At the PBE+D3(BJ) level, SnW$_2$MoS$_8$ (P3m1) (uniaxial strain ∥ [11$\bar{2}$0]: -3%) shows a density of states within about 0.4 eV of the Fermi level of 0.097 states/eV per atom, an energy relative to the unstrained cell of 10.59 meV/atom and a uniaxial stress, positive in tension of -6.078 GPa.
At the SCAN level, VSeTe (P3m1) (on the lattice of MoSeTe) shows a density of states within about 0.4 eV of the Fermi level of 0.341 states/eV per atom, a spin polarisation near the Fermi level of -11.45 % and a largest spin moment on one atom of 1.236 μB.
At the DFT (PBE) level, Ni$_9$Sn$_2$Sb (I4/mmm) (uniaxial strain ∥ [100]: -3%) (remark: doubtful: the average over energy may be far from the value at the Fermi level itself, and can even change the other way) shows a density of states within about 0.4 eV of the Fermi level of 0.860 states/eV per atom.
At the r2SCAN meta-GGA level, Mo$_3$IrO$_8$ (R$\bar{3}$) (-2.4% isotropic strain within the (0001) plane) shows a density of states within about 0.4 eV of the Fermi level of 0.219 states/eV per atom, a spin polarisation near the Fermi level of 80.84 % and a largest spin moment on one atom of 1.039 μB.
According to DFT (PBEsol), Nb$_3$WO$_8$ (Cmmm) (+2% isotropic strain within the (010) plane) has a density of states within about 0.4 eV of the Fermi level of 0.475 states/eV per atom, an energy relative to the unstrained cell of 16.54 meV/atom and a mean in-plane stress, positive in tension of 11.59 GPa.
According to DFT (PBEsol), MoTiV2O8 (Cm) has a density of states within about 0.4 eV of the Fermi level of 0.486 states/eV per atom, a spin polarisation near the Fermi level of 52.53 % and a largest spin moment on one atom of 0.932 μB.
At the rev-vdW-DF2 level, SSeSn₄Te₆ (P3m1) (lattice fixed to that of Mo₄SSeTe₆) shows a density of states within about 0.4 eV of the Fermi level of 0.614 states/eV per atom.
At the r2SCAN meta-GGA level, NbWO$_4$ (P2$_1$/c) (P = 4 GPa) shows a density of states within about 0.4 eV of the Fermi level of 0.890 states/eV per atom.
According to r2SCAN+rVV10, Ta$_5$Pt$_3$Si$_8$ (Pm) (+2.25% isotropic strain within the (001) plane) has a density of states within about 0.4 eV of the Fermi level of 0.403 states/eV per atom.
At the MS2 level, CuNi$_4$AlSe$_8$ (F$\bar{4}$3m) shows a density of states within about 0.4 eV of the Fermi level of 0.630 states/eV per atom.
At the DFT (PBEsol) level, TiNb2N3 (C2/m) (+1.5% biaxial strain in the (001) plane) shows a density of states within about 0.4 eV of the Fermi level of 0.452 states/eV per atom, an energy relative to the unstrained cell of 8.027 meV/atom and a mean in-plane stress, positive in tension of 8.299 GPa.
At the PW91 level, MgHgTe10 (C2/m) shows a density of states within about 0.4 eV of the Fermi level of 0.323 states/eV per atom.
According to DFT (PBEsol), LaBi$_2$ (Cmce) (-2% isotropic strain within the (010) plane) has a density of states within about 0.4 eV of the Fermi level of 0.457 states/eV per atom, an energy relative to the unstrained cell of 9.233 meV/atom and a mean in-plane stress, positive in tension of -2.367 GPa.
According to r2SCAN meta-GGA, Cu$_2$Sc$_3$GaO$_8$ (R$\bar{3}$m) (remark: doubtful) has a density of states within about 0.4 eV of the Fermi level of 0.211 states/eV per atom and a spin polarisation near the Fermi level of -94.36 %.
At the DFT (PBEsol) level, manganese (Mn) (Fmmm) shows a density of states within about 0.4 eV of the Fermi level of 1.688 states/eV per atom and a largest spin moment on one atom of 1.404 μB. In the lab, Mn (γ) shows an ordered moment of 2.4 μB (for Mn, antiferromagnetic).
According to DFT (PBE), cadmium telluride (CdTe) (P6$_3$/mmc) (remark: doubtful) has a density of states within about 0.4 eV of the Fermi level of 0.206 states/eV per atom.